{"formula": "hydroxylated monoclinic HfO2(-111), with 2.3 terminal OH, 2.3 bridging OH and 2.3 H2O per nm²", "case": "band of the bend of OH bonded to two Hf (mixed with the wag of OH2 bonded to Hf; bend of OH bonded to Hf; the lower in wavenumber of 2 such; 5 modes per cell), 1.3 nm² cell", "xc": "r2SCAN+rVV10", "remark": "such values missed their lab check in r2SCAN+rVV10", "harmonic wavenumber (intensity-weighted mean) [cm-1]": 762, "harmonic wavenumber with D in place of H [cm-1]": 573}
{"formula": "amorphous SiO2 with 4.1 OH per nm²", "case": "band of the O-H stretch of weakly hydrogen-bonded OH bonded to Si (one mode per cell), 1.5 nm² cell", "xc": "r2SCAN+rVV10", "remark": "such values missed their lab check in r2SCAN+rVV10; one small patch, and a learned potential made the glass", "harmonic wavenumber [cm-1]": 3748, "harmonic wavenumber with D in place of H [cm-1]": 2729}
{"formula": "α-aluminium oxide", "sg": "#167", "case": "(C_O–C_O) defect complex, charge +2, C1 symmetry, local vibrational mode: the only one, mainly a stretch of C-C", "xc": "DFT (r2SCAN)", "remark": "its lab check passed, but had no case like this", "harmonic wavenumber [cm-1]": 1858, "harmonic wavenumber (¹³C in place of ¹²C at both of the defect's C) [cm-1]": 1785}
{"formula": "β-Si3N4(0001) surface terminated with 6.0 NH2 and 6.0 NH per nm²", "case": "band of the symmetric N-H stretch of weakly hydrogen-bonded NH2 bonded to Si (2 modes per cell) at the reacting site after the step Mo(CO)6 → Mo(CO)5* + CO, 1.5 nm² cell", "xc": "DFT-PBEsol", "remark": "such values missed their lab check in r2SCAN+rVV10; the product may have lower forms", "harmonic wavenumber (intensity-weighted mean) [cm-1]": 3392}
{"formula": "cubic yttrium(III) oxide", "case": "(Ge_Y–N_O) defect complex, charge +4, C1 symmetry, further mode above the host's phonon bands: the highest of 2, largest on an O with 1 Ge, 3 Y and 1 O as neighbours", "xc": "DFT (r2SCAN)", "harmonic wavenumber [cm-1]": 763}
{"formula": "bare Si(100), with buckled dimers (p(2×2))", "case": "band of the skeletal bend at N bonded to two C and Si (mixed with the motion of the slab's own bonds; the higher in wavenumber of 2 such; one mode per cell) at the reacting site after the step Hf(NEtMe)4 → Hf(NEtMe)3* + NEtMe*, 1.2 nm² cell", "xc": "r2SCAN+rVV10", "remark": "the product may have lower forms; less sure, as it couples to atoms that were held", "harmonic wavenumber [cm-1]": 439, "harmonic wavenumber with D in place of H [cm-1]": 404}
{"formula": "2H-MoS2", "sg": "P63/mmc", "case": "interstitial H, 2H polytype, at the measured lattice, charge 0, Cs symmetry, local vibrational mode: the 2nd highest of 3, a bend or wag of H across its bond to S", "xc": "hybrid DFT (HSE06)", "harmonic wavenumber [cm-1]": 649}
{"formula": "hydrogen-terminated germanium (100)-(2×1) with one hydrogen atom at each end of every dimer", "case": "gain peak (mostly the N-C stretch of CH2 bonded to C and N) in the infrared difference spectrum (after less before, reacting groups only, field normal to the surface, 20 cm-1 line width) of the step Ge-H* + Hf(NEtMe)4 → Ge-Hf(NEtMe)3* + HNEtMe, 1.3 nm² cell", "xc": "r2SCAN+rVV10", "remark": "the product may have lower forms", "harmonic wavenumber [cm-1]": 1175}
{"formula": "gaseous NbFCl", "case": "name: chlorofluoroniobium", "xc": "ωB97X-D3(BJ)", "harmonic wavenumber (mode 1 of 3 in ascending order) [cm-1]": 68, "harmonic wavenumber (mode 2 of 3 in ascending order) [cm-1]": 401, "harmonic wavenumber (mode 3 of 3 in ascending order) [cm-1]": 656}
{"formula": "4H-carborundum", "case": "(Sc_Si–Si_C) defect complex, 4H polytype, charge 0, C3v symmetry, local vibrational mode: the only one, 2-fold degenerate, in a phonon gap", "xc": "DFT (r2SCAN)", "remark": "its lab check passed, but had no case like this", "harmonic wavenumber [cm-1]": 649}
{"formula": "disilicon dinitride oxide (Si2N2O)", "sg": "#36", "case": "(V_O–H_i) defect complex, charge -2, C1 symmetry, local vibrational mode: the only one, mainly a stretch of Si-H", "xc": "PBEsol at r2SCAN's lattice", "harmonic wavenumber [cm-1]": 1723}
{"formula": "saturated AlN(10-10) with one Al–NH2 bond per topmost Al and one N–H bond per topmost N", "case": "loss peak (mostly the scissor of NH2 bonded to Al) in the infrared difference spectrum (after less before, reacting groups only, field normal to the surface, 20 cm-1 line width) of the step N-H* + HfCl4 → N-HfCl3* + HCl, 0.9 nm² cell", "xc": "r2SCAN+rVV10", "remark": "noisy force constants; the product may have lower forms", "harmonic wavenumber [cm-1]": 1557}
{"formula": "wurtzite gallium(III) nitride", "sg": "#186", "case": "(Fe_Ga–N_i) defect complex, charge -1, Cs symmetry, local vibrational mode: the 3rd highest of 3, in a phonon gap", "xc": "RPBE at r2SCAN's lattice", "remark": "its lab check passed, but had no case like this", "harmonic wavenumber [cm-1]": 459}
{"formula": "hafnium zirconate (HfZrO4)", "sg": "#7", "case": "(C_O–N_O) defect complex, polar orthorhombic phase, Hf and Zr in alternate (001) planes, charge +1, at a 4-fold site of O, C1 symmetry, local vibrational mode: the only one, mainly a stretch of N-C", "xc": "DFT (r2SCAN)", "remark": "its lab check passed, but had no case like this", "harmonic wavenumber [cm-1]": 1383, "harmonic wavenumber (¹⁵N in place of ¹⁴N at the defect's N) [cm-1]": 1362, "harmonic wavenumber (¹³C in place of ¹²C at the defect's C) [cm-1]": 1354}
{"formula": "hydroxylated (010) face of β-phase Ga2O3 with singly coordinated OH at 5.8 nm⁻² and bridging OH at 5.8 nm⁻²", "case": "band of the torsion of OH bonded to Ga (mixed with the skeletal bend at Ga bonded to four O; the lower in wavenumber of 2 such; 3 modes per cell), 1.4 nm² cell", "xc": "r2SCAN+rVV10", "remark": "such values missed their lab check in r2SCAN+rVV10; noisy force constants; less sure, as it couples to atoms that were held", "harmonic wavenumber (intensity-weighted mean) [cm-1]": 441}
{"formula": "pristine Ru(0001)", "case": "band of the in-plane vibration of H bonded to three Ru (the lower in wavenumber of 2 such; one mode per cell) at the reacting site after the step NH3 → NH2* + H* (NH3 dissociates at a bond to H), 1.0 nm² cell", "xc": "r2SCAN+rVV10", "remark": "such values missed their lab check in r2SCAN+rVV10; the product may have lower forms", "harmonic wavenumber [cm-1]": 805, "harmonic wavenumber with D in place of H [cm-1]": 571}
{"formula": "clean Si0.5Ge0.5(001)-2×1", "case": "band of the Si-H stretch of SiH bonded to two Ge and Si (one mode per cell) at the reacting site after the step SiH4(g) → SiH3* + H* (at the two atoms of one dimer (bare Si and bare Si)), 2.5 nm² cell", "xc": "DFT-PBEsol", "remark": "the product may have lower forms", "harmonic wavenumber [cm-1]": 2084}
{"formula": "gaseous AsF2", "case": "name: arsenic difluoride", "xc": "ωB97X-D3(BJ)", "harmonic wavenumber (mode 1 of 3 in ascending order) [cm-1]": 271, "harmonic wavenumber (mode 2 of 3 in ascending order) [cm-1]": 693, "harmonic wavenumber (mode 3 of 3 in ascending order) [cm-1]": 726}